DFT results

- Sc₄Sb₂AsTe [Cmmm]: SG4 density of electronic states g(E) within roughly 0.2 eV on either side of the Fermi level 0.341 states/eV per atom
- Co₄Al₃Ge (cobalt aluminum germanide) [P4/mmm], (001) in-plane biaxial strain of -3%: PBEsol density of electronic states g(E) within roughly 0.2 eV on either side of the Fermi level 0.550 states/eV per atom, electron spin polarization in an energy window around EF 1.00 %, max. atomic spin moment ms 0.351 Bohr magnetons, strain energy per atom 16.62 meV atom⁻¹, mean in-plane stress (negative in compression) -6.381 GPa
- Zn3In2Te2 [R-3m]: PBEsol density of electronic states g(E) within roughly 0.2 eV on either side of the Fermi level 0.466 states/eV per atom, elastic stiffness c11 67.77 GPa, elastic stiffness c12 74.98 GPa, elastic stiffness c13 38.44 GPa, elastic stiffness c33 73.21 GPa, elastic stiffness c44 18.66 GPa
- VNiSi (vanadium nickel silicide) [P6₃/mmc]: PBEsol density of electronic states g(E) within roughly 0.2 eV on either side of the Fermi level 0.930 states/eV per atom, Voigt–Reuss–Hill shear modulus 96.53 GPa, aggregate Young's modulus Y (VRH) 252.6 GPa, unscreened plasma energy averaged over polarisation directions 2.983 eV, unscreened plasma energy in the basal plane 2.979 eV, unscreened plasma frequency along c 2.992 eV
- Pt2Mo-type Ni₂V, (010) in-plane biaxial strain of +1.6%: AM05 density of electronic states g(E) within roughly 0.2 eV on either side of the Fermi level 0.890 states/eV per atom, average electron speed at the Fermi level 3.256 10⁵ m/s
- Rh₂LaSi₂P [I4/mmm]: r2SCAN density of electronic states g(E) within roughly 0.2 eV on either side of the Fermi level 0.429 states/eV per atom
- Lu₄CS₃ [I4/mmm]: N12 density of electronic states g(E) within roughly 0.2 eV on either side of the Fermi level 0.269 states/eV per atom
- Hf₄CN₃ [P3̄m1], lattice fixed to that of Nb₄CN₃: PBEsol density of electronic states g(E) within roughly 0.2 eV on either side of the Fermi level 0.269 states/eV per atom
- MgCrF₆ (magnesium chromium fluoride) [R3̄]: vdW-DF-cx density of electronic states g(E) within roughly 0.2 eV on either side of the Fermi level 0.859 states/eV per atom, electron spin polarization in an energy window around EF 100 %, max. atomic spin moment ms 1.817 Bohr magnetons
- Sn₄Ga₂Pt₂SrBa [Amm2]: r²SCAN+rVV10 density of electronic states g(E) within roughly 0.2 eV on either side of the Fermi level 0.309 states/eV per atom
- Mg-Au-Ag compound Mg₂AuAg [Fm3̄m], initial space group I4/mmm: OFR2 density of electronic states g(E) within roughly 0.2 eV on either side of the Fermi level 0.272 states/eV per atom, average electron speed at the Fermi level 12.54 10⁵ m/s, total-energy difference E − E_Fm3̄m -2.42 meV atom⁻¹
- ScNi4Ga [F-43m]: r2SCAN density of electronic states g(E) within roughly 0.2 eV on either side of the Fermi level 0.705 states/eV per atom, unscreened plasma energy averaged over polarisation directions 3.653 eV, product of resistivity and electron mean free path, averaged over directions 11.16 10⁻¹⁶ Ω m²
- VAs₄ (vanadium arsenide) [C2/c]: PBEsol density of electronic states g(E) within roughly 0.2 eV on either side of the Fermi level 0.486 states/eV per atom, Voigt–Reuss–Hill shear modulus 55.61 GPa, aggregate Young's modulus Y (VRH) 139.7 GPa, ν_VRH 0.256, longitudinal sound speed in the polycrystalline material 5.235 km/s, polycrystalline shear wave velocity 2.997 km/s
- CoAl5 [Pmmm]: AM05 density of electronic states g(E) within roughly 0.2 eV on either side of the Fermi level 0.449 states/eV per atom
- Ba₂GaSi₃ (barium gallium silicide) [Pmm2]: r²SCAN+SOC density of electronic states g(E) within roughly 0.2 eV on either side of the Fermi level 0.435 states/eV per atom
- Cu₂Si (copper silicide) [P6̄2m]: SCAN+rVV10 density of electronic states g(E) within roughly 0.2 eV on either side of the Fermi level 0.207 states/eV per atom
- BaIr₂B₂ (barium iridium boride) [Fddd]: LDA density of electronic states g(E) within roughly 0.2 eV on either side of the Fermi level 0.220 states/eV per atom
- Au-In-Sn-Bi compound Au₃InSnBi [R3], under +3.6% shear between [112̄0] and [11̄00]: r2SCAN density of electronic states g(E) within roughly 0.2 eV on either side of the Fermi level 0.395 states/eV per atom, strain energy per atom 0.647 meV atom⁻¹, shear stress τ 0.256 GPa
- ScGa₂AlSb₄ (scandium gallium aluminum antimonide) [C2/m]: PBEsol density of electronic states g(E) within roughly 0.2 eV on either side of the Fermi level 0.492 states/eV per atom
- Ti3S3Se2Te [R3], at 2 GPa: HSE06+D3(BJ) density of electronic states g(E) within roughly 0.2 eV on either side of the Fermi level 0.158 states/eV per atom
- HfZrS2Te2 [P-3m1], +1.5% biaxial strain in the (0001) plane, other dimensions held: HSE06 density of electronic states g(E) within roughly 0.2 eV on either side of the Fermi level 0.226 states/eV per atom
- MoAl3 [P4/mmm]: LDA (remark: doubtful) density of electronic states g(E) within roughly 0.2 eV on either side of the Fermi level 0.589 states/eV per atom, average electron speed at the Fermi level 5.046 10⁵ m/s
- ω-titanium, uniaxially strained by +2.4% along [11̄00]: PBEsol (remark: doubtful: the average over energy may be far from the value at the Fermi level itself, and can even change the other way) density of electronic states g(E) within roughly 0.2 eV on either side of the Fermi level 1.004 states/eV per atom
- Hf₃Si (hafnium silicide) [Pm3̄m]: LDA (remark: doubtful) density of electronic states g(E) within roughly 0.2 eV on either side of the Fermi level 0.854 states/eV per atom
- Ti4AlAsN2 [P-6m2]: SCAN density of electronic states g(E) within roughly 0.2 eV on either side of the Fermi level 0.435 states/eV per atom
- D022 NbPd3 [I4/mmm], -1% biaxial strain in the (110) plane: r²SCAN-L density of electronic states g(E) within roughly 0.2 eV on either side of the Fermi level 0.502 states/eV per atom, average electron speed at the Fermi level 4.411 10⁵ m/s, strain energy per atom 3.587 meV atom⁻¹, mean in-plane stress (negative in compression) -3.679 GPa
- Sc₂As (scandium arsenide) [P4/nmm]: HSE06 density of electronic states g(E) within roughly 0.2 eV on either side of the Fermi level 0.586 states/eV per atom, Voigt–Reuss–Hill shear modulus 63.68 GPa, aggregate Young's modulus Y (VRH) 154.9 GPa, elastic stiffness c11 158.7 GPa, elastic stiffness c12 54.77 GPa, elastic stiffness c13 43.66 GPa
- Rh₂LaB₂O [I4/mmm], under +3% shear between [110] and [001]: r2SCAN density of electronic states g(E) within roughly 0.2 eV on either side of the Fermi level 0.336 states/eV per atom, strain energy per atom 3.289 meV atom⁻¹, shear stress τ 2.763 GPa
- Zr-Au-Zn compound Zr₂AuZn [Cmmm]: HSE06 density of electronic states g(E) within roughly 0.2 eV on either side of the Fermi level 0.630 states/eV per atom, average electron speed at the Fermi level 6.120 10⁵ m/s, Voigt–Reuss–Hill shear modulus 51.94 GPa, aggregate Young's modulus Y (VRH) 136.2 GPa, ν_VRH 0.311, longitudinal sound speed in the polycrystalline material 4.426 km/s
- Ti-Mo-Ru compound Ti₃MoRu₄ [Pmmm]: r²SCAN+SOC density of electronic states g(E) within roughly 0.2 eV on either side of the Fermi level 0.747 states/eV per atom
- Zr-Mo compound Zr₃Mo [Immm]: revTPSS density of electronic states g(E) within roughly 0.2 eV on either side of the Fermi level 1.048 states/eV per atom, average electron speed at the Fermi level 3.585 10⁵ m/s
- Y₂AlSi₂ (yttrium aluminum silicide) [Immm], (001) in-plane biaxial strain of -0.5%: PBEsol density of electronic states g(E) within roughly 0.2 eV on either side of the Fermi level 0.478 states/eV per atom, strain energy per atom 0.588 meV atom⁻¹, mean in-plane stress (negative in compression) -0.933 GPa